Simulation summary

ReWNbS6, sheet, +1% in-plane uniaxial strain perpendicular to the shortest lattice vector; GGA-PBE; lattice parameter a 3.200 Å; unit cell dimension b 16.82 Å; mean nearest-neighbour distance 2.416 Å; thickness t measured between outermost atomic centres 3.202 Å; shortest Nb–neighbor distance in the first coordination shell 2.463 Å; maximum distance from Nb to its first-shell neighbors 2.468 Å
ordered LiTa0.5Nb0.5O3 (R-3, no. 148), uniaxial strain ε = +1.6% along [0001]; LDA; lattice parameter a 5.076 Å; lattice constant c 13.86 Å; density 6.183 g cm⁻³; mean nearest-neighbour distance 1.954 Å; shortest Nb–neighbor distance in the first coordination shell 1.971 Å; maximum distance from Nb to its first-shell neighbors 1.971 Å
SnBi2Te4 (I-4m2), at 1 GPa; GGA-PBE; lattice parameter a 6.273 Å; lattice constant c 12.44 Å; density 7.102 g cm⁻³; mean nearest-neighbour distance 3.120 Å; shortest Bi–neighbor distance in the first coordination shell 3.115 Å; maximum distance from Bi to its first-shell neighbors 3.150 Å [observed: SnBi2Te4 (trigonal, R-3m) at ambient pressure: density 7.49 g/cm³ (calculated from lattice parameters)]
ScGaAl2N4 (Cm); GGA-PBEsol; lattice parameter a 11.74 Å; unit cell dimension b 3.220 Å; lattice constant c 5.584 Å; density 4.018 g cm⁻³; mean nearest-neighbour distance 1.922 Å; angle between the a and c axes of the conventional cell 118.4 degrees
AlMn3B6O15 (R3, no. 146); PBE+U; lattice parameter a 12.47 Å; lattice constant c 6.484 Å
ordered Sn0.8Ge0.2SSe (P3m1, no. 156), -4.5% biaxial strain parallel to (0001); PBE+D3(BJ); lattice parameter a 3.538 Å; lattice constant c 30.50 Å; density 5.537 g cm⁻³; mean nearest-neighbour distance 2.571 Å; shortest S–neighbor distance in the first coordination shell 2.459 Å; maximum distance from S to its first-shell neighbors 2.555 Å
ordered Zr0.5Ti0.5NI (Pmm2, no. 25), uniaxial strain ε = -2.4% along [100]; PBE+D3(BJ); lattice parameter a 3.538 Å; unit cell dimension b 4.036 Å; lattice constant c 9.176 Å; density 5.334 g cm⁻³; mean nearest-neighbour distance 2.326 Å; shortest I–neighbor distance in the first coordination shell 2.808 Å
ZrTi2Si2Ge (Cmmm), at 10 GPa; GGA-PBE; lattice parameter a 3.695 Å; unit cell dimension b 4.347 Å; lattice constant c 11.30 Å; density 5.777 g cm⁻³; mean nearest-neighbour distance 2.595 Å; shortest Zr–neighbor distance in the first coordination shell 2.727 Å
ordered Ta0.25Nb0.75N (C2/m, no. 12); GGA-PBEsol; lattice parameter a 10.27 Å; unit cell dimension b 3.085 Å; lattice constant c 5.395 Å; density 10.16 g cm⁻³; mean nearest-neighbour distance 2.149 Å; angle between the a and c axes of the conventional cell 99.69 degrees
molysite (FeCl3) (R-3); rVV10; lattice parameter a 6.120 Å; lattice constant c 16.91 Å; density 2.946 g cm⁻³; mean nearest-neighbour distance 2.350 Å [observed: a = 6.065, c = 17.44 Å (BiI3 type, 4 K), density 2.898 g/cm³ (298 K)]
CdZn4S5 (R3m); GGA-PBEsol; lattice parameter a 3.841 Å; lattice constant c 47.58 Å; density 4.377 g cm⁻³; mean nearest-neighbour distance 2.335 Å
TaScO4 (Cmc21, no. 36), under 5 GPa; GGA-PBEsol; lattice parameter a 3.712 Å; unit cell dimension b 15.21 Å; lattice constant c 5.132 Å; density 6.647 g cm⁻³; mean nearest-neighbour distance 1.941 Å; shortest O–neighbor distance in the first coordination shell 1.841 Å
MoWTa (Fmm2, no. 42), -0.8% biaxial strain parallel to (001); LDA; lattice parameter a 3.137 Å; unit cell dimension b 4.473 Å; lattice constant c 13.46 Å; density 16.20 g cm⁻³; mean nearest-neighbour distance 2.701 Å; shortest W–neighbor distance in the first coordination shell 2.685 Å
Ni5PtMn2 (P4/mmm, no. 123); r²SCAN; lattice parameter a 3.636 Å; lattice constant c 7.201 Å; density 10.44 g cm⁻³; mean nearest-neighbour distance 2.523 Å
AgCo (Cmmm, no. 65); GGA-PBEsol; lattice parameter a 2.789 Å; unit cell dimension b 4.410 Å; lattice constant c 4.507 Å; density 9.994 g cm⁻³; mean nearest-neighbour distance 2.609 Å
ordered Hf0.5Zr0.5Se1.5Te0.5 (P3m1, no. 156), -0.5% biaxial strain parallel to (0001); r2SCAN+D3(BJ); lattice parameter a 3.795 Å; lattice constant c 12.71 Å; density 6.644 g cm⁻³; mean nearest-neighbour distance 2.707 Å; shortest Se–neighbor distance in the first coordination shell 2.646 Å; maximum distance from Se to its first-shell neighbors 2.693 Å